formula	space group	system	theory	remark	result
AuAl2	Fm-3m	vacancy-mediated migration of Cd, on Al's site, paired with a vacancy of Al	r²SCAN	-	QTAIM charge of Cd in the ground-state configuration 0.31 e; Cd magnetic moment in the lowest-energy configuration 0 μB; relaxation volume in the lowest-energy state 5.1 Å3; minimum Cd-Au distance in the ground state 2.73 Å; minimum Cd-Al distance in the ground state 3.02 Å
V2N	P-31m	interstitial Cd	r²SCAN	-	partial charge on cadmium from Bader analysis -0.85 e; magnetic moment on the Cd atom 0 μB; relaxation volume ΔV_rel 22.9 Å3; shortest cadmium-vanadium distance 2.35 Å
NbN	P-6m2	vacancy-mediated migration of Cd, on N's site, paired with a vacancy of N	r²SCAN	a structure wasn't relaxed in its final electronic state	QTAIM charge of Cd in the ground-state configuration -0.70 e; Cd magnetic moment in the lowest-energy configuration 0 μB; relaxation volume in the lowest-energy state 18.0 Å3; minimum Cd-Nb distance in the ground state 2.40 Å; minimum Cd-N distance in the ground state 2.92 Å